Crystal  Symmetry  Case  Method  Remark  Result  expt.
zirconium nitride fluoride (ZrNF)  F4̄3m  under uniaxial strain of -1% in the [001] direction  DFT (PBEsol)  -  calculated density 6.066 g/cc; average nearest-neighbor distance ⟨d_NN⟩ 2.227 Å; distance from fluorine to the closest atom in its first coordination shell 2.227 Å; maximum first-shell F–neighbour separation r_max 2.227 Å; average transverse strain 0.194 %  -
carborundum (SiC)  R3̄m  -  DFT (LDA)  -  calculated direct band gap 1.767 eV  SiC (3C, F-43m): smallest direct gap = 6.0 eV (298 K)
NaZnHF₂  Pmmm  -  SevenNet-0 (machine-learned potential)  -  wavenumber of the lowest-lying optical phonon at the Brillouin zone centre (negative if imaginary) -99.12 cm^-1  -
TaNb₃C₂N₂  I4/mmm  (001) biaxial strain, ε = -1%  PET-OMat-S (machine-learned potential)  -  energy difference ΔE with respect to the unstrained lattice 5.083 meV/atom; half-trace of the in-plane stress tensor (compression negative) -7.456 GPa  -
Cd2AsCl  R-3m  at 6 GPa  DFT (PBE)  -  volume 22 Å3/atom  -
Mg₂CdZnO₄  Pm  (001) biaxial strain, ε = +0.8%  DFT (PBEsol)  -  calculated bandgap energy 1.2 eV  -
CsRbI₂  P3̄m1  -  DFT (PBEsol)  without LO-TO splitting  top zone-centre optical mode 82 cm^-1  -
BaPbSn₂O₆  I4̄2m  (001) biaxial strain, ε = -3%  DFT (PBE)  -  cell length a 5.670 Å; c lattice constant 8.644 Å; calculated density 8.101 g/cc; average nearest-neighbor distance ⟨d_NN⟩ 2.198 Å; distance from oxygen to the closest atom in its first coordination shell 2.045 Å; maximum first-shell O–neighbour separation r_max 2.161 Å  -